With DFT (r2SCAN), we obtain for AgPdO2(10-2) (P2/m) an E_ads of OOH (r2SCAN) of 3.32 eV.
Calculations on Ag5In2O6(11-21) (P-31m) with DFT (r2SCAN) yield an E_ads of OOH (r2SCAN) of 4.34 eV.